First-principles data

At the r²SCAN+rVV10 level, a rearranged form of amorphous InGaZnO4 with OH, after replacing 1.7 OH per nm² by F (1.16 nm² cell) (remark: from a provisional projection; one patch of a glass that a learned potential made) shows a mean ICOHP of the intact In–O back bonds before modification, for surface In bonded to 1 F of the added atoms of -3.20 eV and a mean ICOHP of remaining indium–oxygen back bonds after the modification at surface In attached to 1 added F of -3.15 eV.
According to r²SCAN, Cr substituting for Al at the (110) antiphase boundary in rhodium aluminide (#221) (with a shift of 1/2[1-11], after sliding sideways from the ideal structure) has a μ(Cr) at the nearest site to the fault plane of 2.94 μ_B and a μ(Cr) far from the fault of 3.15 μ_B.
At the r²SCAN-D4/SMD//B3LYP-D4 level, the aqueous cleavage of the Si-Ge bond of SiH(GeH3)2-GeH3 (a cluster model of SiGe) by HF2⁻ (3 further explicit waters, etchant at 1 mol/L, associative path) (remark: this method missed its lab check) shows a ΔG(TS4) vs. separated reactants (2 H transfers, 25 °C) of 86.4 kJ/mol and a ΔGPC relative to isolated reactants (T = 25 °C) of -21.9 kJ/mol.
According to r²SCAN-D4//ωB97X-D3(BJ), the gas-phase dipolar dissociation e⁻ + HfF2(NH3) → HfF2⁻ + NH3⁺ + e⁻ (remark: not checked against measurements; the spin-orbit correction may lower a closed shell slightly too much) has a 0 K thermochemical threshold energy of 10.06 eV.
At the r²SCAN with HSE06 band edges level, interstitial Al (Al_{i}) in gallium(III) nitride (in the growth that favours it most, with chemical potentials relative to the elements of -1.96 eV for Al) (remark: a lower state may be missing; not checked against measurements) shows a formation energy E_f of the defect with charge +2 for a Fermi level at the top of the valence band of 3.08 eV and a formation energy E_f of the defect with charge +1 for a Fermi level at the top of the valence band of 5.37 eV.
According to HISS, an O vacancy capturing one H in amorphous In-Ga-O (In:Ga = 1:2) (remark: a learned potential made the glass; not checked against measurements) has a reaction energy per H for filling the vacancy with H from H2(g), standard deviation over sites (q = 0 empty, q = +1 filled, EF at CBM) of 0.38 eV and a reaction energy per H for filling the vacancy with H from H2(g), standard deviation over sites (q = +2 empty, q = +1 filled, EF at CBM) of 0.65 eV.
According to RPBE, Si-site Zn at the (011) twin boundary in the C54 phase of TiSi2 (one solute atom per 1.13 nm², with a the shortest axis and c the longest) (remark: not checked against measurements; the fracture surfaces are metastable) has a solute-induced change in the work of separation per solute atom in the Rice-Wang model, lowest-energy site on either fracture surface (negative = embrittling) of -0.74 eV.
According to scalar-relativistic CCSD(T), an isolated neutral Cr–Re atom pair (lowest electronic state found, head-on collision, by centre-of-mass energy) (remark: not checked against measurements; lacks spin-orbit coupling, which matters here) has an internuclear separation at closest approach for E = 10 eV of 1.410 angstrom and an internuclear separation at closest approach for E = 30 eV of 1.249 angstrom.
According to r²SCAN on PBEsol geometries, randomly placed Ti vacancies in TiAl (P4/mmm) (2.9 per 100 lattice sites, or 6% of the Ti sites) has a g(EF), electronic density of states per atom at the Fermi level of 0.79 states/(eV atom).
According to LDA on r²SCAN+rVV10 geometries, (0001)-oriented wurtzite ZnO between short-circuited silicon-terminated CoSi2(111) electrodes (8 cation planes thick, fluorite-type CoSi2 strained to fit the film, abrupt single-domain model) (remark: the same calculation in r2SCAN+rVV10 missed its lab check; an electrode reconstructed; carriers spilled into the film in r2SCAN+rVV10, so barriers and fields reflect a pinned band edge, not the interface; includes any change in the interface's bonding) has an electron barrier with polarization pointing away from the electrode minus that with it pointing toward the electrode of -0.82 eV.
According to PBEsol (partly with r²SCAN force constants) + T-matrix and Boltzmann transport, Re incorporated on the Al sublattice (ReAl) in aluminum nitride (charge +2, 2 unpaired electrons, no free-carrier scattering, 1e20 defects/cm³, averaged over directions) (remark: the same calculation in r2SCAN missed its lab check on dopants that give free carriers; the defect's scattering is probably a little low; leaves out scattering by the defect's spin or reorientation) has a lattice thermal conductivity κL at 300 K including only the force-constant perturbation of the defect of 179 W m-1 K-1.
According to PBE0-D3(BJ)//ωB97X-D3(BJ), gaseous VI3 (name: vanadium triiodide) (remark: not checked against measurements) has an ionization energy without geometry relaxation of 8.45 eV, an adiabatic ionization energy (AIE) of 8.44 eV and an adiabatic electron affinity EA_ad of 3.35 eV.
At the HSE06 on r²SCAN+rVV10 geometries level, polar orthorhombic (Pca21) HfO2 with Y on 6.25% of the cation sites, compensating vacancies on 1.56% of the O sites and uncompensated vacancies on 1.56% of the O sites (stress-free, one quasi-random Hf30Y2O62 cell, uniform polarization reversal with the polar and spacer layers swapping roles) (remark: not checked against measurements) shows a barrier height for polarization switching of 60.0 meV per formula unit.
According to B2GP-PLYP-D3(BJ)//ωB97X-D3(BJ), cleavage of the Be(OH)–OH bond in gas-phase Be(OH)2 (remark: not checked against measurements) has a D_0 of 5.84 eV.
At the DFT-LDA level, Ga-doped wurtzite AlN with Ga on 8.33% of cation sites (stress-free, one quasi-random Al44Ga4N48 cell, single domain) (remark: the same calculation in r2SCAN+rVV10 missed its lab check) shows a piezoelectric strain constant d33 of 5.4 pm/V, a piezoelectric strain constant d31 of -2.3 pm/V, a piezoelectric strain constant d15 of -3.2 pm/V and an effective piezoelectric coefficient d33,f of a clamped film along c of 4.09 pm/V.
According to r²SCAN, N incorporated on the O sublattice (NO) in cassiterite (stannic oxide) (in its lowest form at each charge) (remark: not checked against measurements) has a V_rel (q = 0) of 3.0 Å3.